Simulation summary

CHC adsorbate on the Co/Si-terminated CoSi(100) slab with a pre-existing Si adlayer of 13.7 atoms nm⁻², 1.17 nm² cell by rev-vdW-DF2 (remark: this method missed its lab check on clean surfaces) -> formation energy (against CH4(g) and H2(g)) 3.10 eV, change in adsorption energy from the clean surface (positive if weaker) -0.16 eV